Calculated properties

compound, space group, case, theory, remark, result
Y3PSbAs, Pmmn, "superlattice, 2/2 stacking", r²SCAN, -, mass per unit volume 5.300 g/cm^3; mean nearest-neighbour (NN) spacing 2.888 Å; unit-cell parameter a 4.167 Å; lattice parameter b 17.73 Å; c-axis length 8.386 Å; Sb–neighbour distance averaged over the 6 closest atoms 3.037 Å
ordered Hf1.5Zr1.5Pt2Ni, Pm, "superlattice, 1/1 stacking", r²SCAN, -, mass per unit volume 13.07 g/cm^3; mean nearest-neighbour (NN) spacing 2.725 Å; unit-cell parameter a 5.382 Å; lattice parameter b 4.253 Å; c-axis length 9.546 Å; interaxial angle β in the conventional cell 96.84 degrees
PdCuTe2Se2, P2, "superlattice, 4/4 stacking", r²SCAN, -, mass per unit volume 6.933 g/cm^3; mean nearest-neighbour (NN) spacing 2.517 Å; unit-cell parameter a 5.137 Å; lattice parameter b 15.30 Å; c-axis length 7.106 Å; interaxial angle β in the conventional cell 90.64 degrees
Zr2Ge, I4/mcm, -, r²SCAN, -, mass per unit volume 7.046 g/cm^3; mean nearest-neighbour (NN) spacing 2.807 Å; unit-cell parameter a 6.668 Å; c-axis length 5.408 Å; Ge–neighbour distance averaged over the 10 closest atoms 2.827 Å
VIrNiSi3, R3m, -, HSE, -, mass per unit volume 7.545 g/cm^3; mean nearest-neighbour (NN) spacing 2.355 Å; unit-cell parameter a 3.873 Å; c-axis length 19.63 Å; Ir–neighbour distance averaged over the 8 closest atoms 2.441 Å
Ir4Co3Ni3, Pmmn, "superlattice, 2/2 stacking", GGA-PBEsol, -, mass per unit volume 15.59 g/cm^3; mean nearest-neighbour (NN) spacing 2.519 Å; unit-cell parameter a 2.614 Å; lattice parameter b 17.50 Å; c-axis length 5.222 Å; Ni–neighbour distance averaged over the 12 closest atoms 2.562 Å
Y6AsPTe4, P2/m, "superlattice, 1/1 stacking", r²SCAN, -, mass per unit volume 5.803 g/cm^3; mean nearest-neighbour (NN) spacing 2.939 Å; unit-cell parameter a 7.317 Å; lattice parameter b 4.217 Å; c-axis length 10.66 Å; interaxial angle β in the conventional cell 90.02 degrees
HfZrTiRuN4, P2/m, "superlattice, 1/1 stacking", r²SCAN, -, mass per unit volume 9.156 g/cm^3; mean nearest-neighbour (NN) spacing 2.194 Å; unit-cell parameter a 5.204 Å; lattice parameter b 3.209 Å; c-axis length 5.509 Å; interaxial angle β in the conventional cell 110.7 degrees
VCoSi, P63/mmc, -, r²SCAN, -, mass per unit volume 6.604 g/cm^3; mean nearest-neighbour (NN) spacing 2.374 Å; unit-cell parameter a 4.004 Å; c-axis length 4.997 Å; Co–neighbour distance averaged over the 3 closest atoms 2.312 Å
Fe2RuRhPt2, P4mm, 1 + 1 superlattice, GGA-PBEsol, not the ground state, mass per unit volume 14.80 g/cm^3; mean nearest-neighbour (NN) spacing 2.567 Å; unit-cell parameter a 2.676 Å; c-axis length 11.06 Å; Rh–neighbour distance averaged over the 12 closest atoms 2.668 Å; Ru–neighbour distance averaged over the 12 closest atoms 2.647 Å
ordered Cs0.5K0.5AuCl4, P-1, "superlattice, 2/2 stacking", HSE, -, mass per unit volume 3.630 g/cm^3; mean nearest-neighbour (NN) spacing 2.488 Å; unit-cell parameter a 5.970 Å; lattice parameter b 7.041 Å; c-axis length 20.72 Å; K–neighbour distance averaged over the 10 closest atoms 3.544 Å
TaVSi4, P4/nmm, "superlattice, 2/2 stacking", r²SCAN, -, mass per unit volume 7.018 g/cm^3; mean nearest-neighbour (NN) spacing 2.565 Å; unit-cell parameter a 3.199 Å; c-axis length 15.92 Å; V–neighbour distance averaged over the 10 closest atoms 2.581 Å; Ta–neighbour distance averaged over the 10 closest atoms 2.682 Å